DFT results

According to DFT (r2SCAN), a W_Ni substitutional defect at the Σ5 (310)[001] symmetric tilt GB in NiSi2 (fluorite) (one segregated atom for every 0.92 nm² of boundary) (remark: not checked against measurements; the solute relaxes over 1 Å off that site) has a segregation energy from a substitutional site in bulk NiSi2 (negative if bound) (most stable site) of -0.82 eV.